Calculated properties

## amorphous SiO2 surface at a coverage of 4.1 Si-CH3 groups per nm², N atom (in a molecule with no bond to the surface; bonded to 2 C and Zr; one of 4 alike) of intact adsorbed Zr(NEtMe)4, coverage 0.69 × 10¹⁴ cm⁻²
PBEsol ΔSCF on r2SCAN+rVV10 geometries results
remark: not checked against measurements; one small patch, and a learned potential made the glass
N 1s binding energy minus that of N bonded to 2 C and Zr in gas-phase Zr(NEtMe)4: -0.92 eV

## HfO2(-111) (monoclinic, hydroxylated, 2.3 terminal OH nm⁻² + 2.3 bridging OH nm⁻²), N atom (in C4H12HfN2; bonded to 2 C and Hf, and to Hf of the surface) of the adsorbed product of the step O-H* + O-Hf(NMe2)3* → (O)2Hf(NMe2)2* + HNMe2 (earlier: Hf(NMe2)4 binds at O-H and loses NMe2 as HNMe2), coverage 0.76 × 10¹⁴ cm⁻²
PBEsol ΔSCF on r2SCAN+rVV10 geometries results
remark: not checked against measurements; the product may have lower forms
ΔEB(N 1s) vs. N bonded to 2 C and 1 Hf in Hf(NMe2)4(g): 0.09 eV

## Ru(0001)-(2×2) with 0.25 ML of O in hcp sites, N atom (in C6H18HfN3; bonded to 2 C and Hf; one of 2 alike) of the adsorbed product of the step Hf(NMe2)4 → Hf(NMe2)3* + NMe2*, coverage 0.99 × 10¹⁴ cm⁻²
r2SCAN ΔSCF on r2SCAN+rVV10 geometries results
remark: not checked against measurements; the product may have lower forms; the hole is probably overscreened in this small cell
ΔBE(N 1s) vs. N bonded to 2 C and Hf in Hf(NMe2)4(g) after adding Φ of the adsorbate-free surface: -0.08 eV
final-state (screening) part of the N 1s shift (relative to N bonded to 2 C and Hf in gaseous Hf(NMe2)4, after adding the adsorbate-free surface's work function): -1.68 eV

## clean GaN(10-10) slab, N atom (in C6H18HfN3; bonded to 2 C and Hf) of the adsorbed product of the step Hf(NMe2)4 → Hf(NMe2)3* + NMe2*, coverage 1.01 × 10¹⁴ cm⁻²
r2SCAN ΔSCF on r2SCAN+rVV10 geometries results
remark: not checked against measurements; the product may have lower forms
ΔEB(N 1s) vs. N bonded to 2 C and 1 Hf in Hf(NMe2)4(g): 0.35 eV
initial-state N 1s CLS vs N bonded to 2 C and Hf in Hf(NMe2)4(g): 1.59 eV
final-state relaxation part of the N 1s chemical shift relative to N bonded to 2 C and one Hf in an isolated Hf(NMe2)4 molecule: -1.24 eV

## β-Si3N4 in P6_3/m, No. 176, O-C pair (O_N–C_Si), charge +1, on the N site with 3 Si at 1.73 Å, atom: N with 1 C at 1.40 Å and 2 Si at 1.81 to 1.84 Å, 1.4 Å from the defect
r2SCAN ΔSCF results
remark: such values missed their lab check
N 1s binding energy shift with respect to the corresponding site in the pristine bulk: 1.79 eV
N 1s XPS chemical shift vs. the mean of all nitrogen sites in the defect-free crystal: 1.89 eV
initial-state contribution to the N 1s core-level shift relative to the same site in the perfect crystal: 2.00 eV
final-state term of the N 1s CLS (referenced to the equivalent site in the defect-free bulk): -0.21 eV

## bare Si(100) in the p(2×2) buckled-dimer reconstruction, N atom (bonded to 2 C and Sn; N-C 1.44 to 1.46 Å, N-Sn 2.06 Å; one of 2 alike) of intact adsorbed Sn(NMe2)4, coverage 0.85 × 10¹⁴ cm⁻²
HSE06 ΔSCF on r2SCAN+rVV10 geometries results
remark: not checked against measurements; at best metastable, as a reacted form is lower
ΔBE(N 1s) relative to N bound to 2 C and Sn in TDMASn vapor: -0.28 eV

## amorphous InGaZnO4 with 6.9 OH groups/nm², N atom (in C6H18N3Ti; bonded to 2 C and Ti, and to Ga of the surface) of the adsorbed product of the step O-H* + Ti(NMe2)4 → O-Ti(NMe2)3* + HNMe2, coverage 0.86 × 10¹⁴ cm⁻²
HSE06 ΔSCF on r2SCAN+rVV10 geometries results
remark: not checked against measurements; one small patch, and a learned potential made the glass; the surface is metastable, as it has a lower form; the product may have lower forms
ΔEB(N 1s) relative to N bound to 2 C and Ti in TDMAT vapor: 0.62 eV

## Si3N4/Al0.25Ga0.75N (polar faces), N atom (bonded to 3 Si at 1.73 to 1.86 Å; 3.0 Å from the defect's centre; 3.9 Å into the amorphous Si3N4 from the interface at the N face (000-1) of Al0.25Ga0.75N) at an N vacancy (charge +2; spin moment 1 μB; 1.8 Å into the amorphous Si3N4 from the interface at the N face (000-1) of Al0.25Ga0.75N) in a stack
r2SCAN ΔSCF on HSE06 geometries results
remark: atoms' shifts narrowly missed their lab check; one small model of the interface; the mean of any spin-split line; includes this model's interface dipole
ΔBE(N 1s) vs. the interior average of defect-free Al0.25Ga0.75N: 1.24 eV

## adsorbate-free Rh(111), N atom (bonded to 2 C and Zr) of intact adsorbed Zr(NMe2)4, coverage 1.01 × 10¹⁴ cm⁻²
PBEsol ΔSCF on r2SCAN+rVV10 geometries results
remark: not checked against measurements; the hole is probably overscreened in this small cell; a charge-transfer final state, so the main line may lie higher
ΔBE(N 1s) vs. N bonded to 2 C and Zr in Zr(NMe2)4(g), after adding the work function Φ of the adsorbate-free surface: 0.21 eV

## SiO2/GaN (polar faces), N atom (bonded to 4 Ga at 1.90 to 2.05 Å; 5.2 Å from the defect's centre; 0.8 Å into the GaN from the interface at the N face (000-1) of GaN) at an N vacancy (charge +1; 5.9 Å into the GaN from the interface at the N face (000-1) of GaN) in a stack
PBEsol ΔSCF on HSE06 geometries results
remark: atoms' shifts narrowly missed their lab check; one small model of the interface
N 1s BE shift vs. the same atom without the defect: 0.31 eV
initial-state N 1s binding energy shift relative to the same atom in the defect-free structure: 0.34 eV
contribution of final-state screening to the nitrogen 1s XPS shift compared with the same atom without the defect: -0.03 eV

## clean TiN(100) slab, N atom (in C9H17HfN2; bonded to 2 C and Hf, and to Ti of the surface; one of 2 alike) of the adsorbed product of the step HfCp(NMe2)3 → Hf(C5H5)(NMe2)2* + NMe2*, coverage 0.86 × 10¹⁴ cm⁻²
PBEsol ΔSCF on r2SCAN+rVV10 geometries results
remark: not checked against measurements; the program warned about the relaxation's electronic state; the product may have lower forms; the hole is probably overscreened in this small cell
N 1s XPS chemical shift vs. gas-phase Hf(C5H5)[N(CH3)2]3 (N bonded to 2 C and Hf) after adding the surface's pre-adsorption work function: -1.00 eV

## clean α-Al2O3(0001), N atom (in C6H18N3Zr; bonded to 2 C and Zr, and to Al of the surface; one of 2 alike) of reacted ZrCp(NMe2)3 (split into C6H18N3Zr (on Al and O) and C5H5 (on Al)), coverage 0.73 × 10¹⁴ cm⁻²
PBEsol ΔSCF on r2SCAN+rVV10 geometries results
remark: not checked against measurements; other products may be lower
N 1s binding energy shift with respect to N bound to 2 C and one Zr in gas-phase CpZr(NMe2)3: 0.84 eV

## Si3N4 with an overlayer of SiO2 (model 2), N atom (bonded to 3 Si at 1.75 to 1.79 Å; 1.8 Å from the defect's centre; 1.3 Å into the amorphous Si3N4 from the interface) at a Si dangling bond (backed by three N) (charge 0; spin moment 1 μB; 2.4 Å into the amorphous Si3N4 from the interface) in a stack
HSE06 ΔSCF results
remark: atoms' shifts narrowly missed their lab check; one small model of the interface; the mean of any spin-split line
N 1s core-level shift with respect to the mean binding energy in the interior of a-Si3N4 without the defect: 0.32 eV